Q: What does B3LYP-D4/C-PCM give for the second transition state in the aqueous oxidation of the Ge-Si bond of GeH(SiH3)2-SiH3 (a cluster model of SiGe) by ClO⁻ (3 further explicit waters, etchant at 1 mol/L, multistep oxidation; at this point: Ge-O forms, Ge-Si breaks and O-Cl breaks)?
A: The Ge-Si distance (bond to the leaving group) is 2.480 Å, the magnitude of the imaginary frequency is 259 cm-1, the Ge-O distance (forming bond) is 2.758 Å and the angle between the forming bond and the bond to the leaving group is 41 degrees.

Q: What does r²SCAN+rVV10 give for the band of the antisymmetric deformation of CH3 bonded to N (mixed with the antisymmetric deformation of CH3 bonded to C; 2 modes per cell) at the reacting site after the step Ge-H* + Hf(NEtMe)4 → Ge-NEtMe* + HfH(NEtMe)3 on Ge(100)-(2×1), with one H on each dimer atom (1.3 nm² cell) (remark: not checked against measurements; the product may have lower forms)?
A: The infrared intensity (per cell, field normal to the surface) is 2.5 km/mol.

Q: What does PBEsol give for Mn 6-atom cluster supported on TiN(111) with a complete F layer occupying the next layer of N sites (minimum-energy configuration found, non-reacted with the surface) (remark: the same calculation in r2SCAN+rVV10 missed its lab check; a larger cell may hold a lower, longer shape; rests on an intact structure that is metastable against reacting with the surface; a cluster changed between flat and heaped in this method; an idealized termination)?
A: The binding energy per atom against isolated adatoms (positive if bound) is 1.87 eV, the energy to detach one atom as an isolated adatom is 2.76 eV, the binding energy per atom against free atoms (positive if bound) is 1.99 eV, the energy to split into adsorbed clusters of 4 and 2 atoms is 4.19 eV and the energy to split into adsorbed clusters of 3 and 3 atoms is 4.55 eV.

Task: estimate the RPBE on r²SCAN geometries result for an Sb atom occupying an Cu site in amorphous Cu50Ta50 (site-averaged) (remark: not checked against measurements; a learned potential made the glass; only 2 sites gave a value).
Answer: substitution energy (against bulk Sb and bulk Cu) 0.30 eV

Q: What does r²SCAN with semicore states give for an In atom (bonded to 5 O at 2.05 to 2.28 Å) in indium zinc oxide (amorphous, 2 In per 1 Zn) (sample 5, generated by quenching, no defect introduced) (remark: such values missed their lab check, which had only other elements; a learned potential made the glass)?
A: The quadrupole coupling C_Q of ¹¹⁵In is -275 MHz.

Task: estimate the DD-PBE0 on HSE06 geometries result for W on Zr's site in monoclinic ZrO2 in P21/c (charge +1, spin 1/2, about C1 symmetry, nucleus: W with 7 O at 1.91 to 2.24 Å, part of the defect and with the most spin) (remark: transition-metal guests' couplings missed their lab check; the orbital term is left out, and may be large; the isotropic part lacks core polarization).
Answer: axial ¹⁸³W hyperfine coupling b (A∥ = a + 2b) 35.8 MHz

Q: What does r²SCAN molecular dynamics give for one impact of a neutral 75 eV Ar atom on Si(100)-2×1 fully covered by F-Si-Si-F dimers (normal incidence, aimed at a point 0.1 Å from the middle of the widest gap between the top atoms, trajectory passing 1.89 Å from a Si atom 1.2 Å below the top and 0.15 Å from a Si atom 2.5 Å below the top, slab at 0 K, depth measured down from the host's highest atom, negative above it) (remark: the slab is thin for this impact; one trajectory, not a mean)?
A: The depth of the projectile (at 504.9 fs) is 3.45 Å.

Task: estimate the r²SCAN+rVV10 result for one O atom on free-standing graphene with a six-atom hole (one ring) whose 6 rim atoms are replaced by O (remark: the top is that of leaving the landing site, not of the opening itself; assumes that the spin changes freely; changing places with one of the sheet's atoms may be far easier).
Answer: zero-point correction to the barrier to pass through the sheet from where it lands -0.09 eV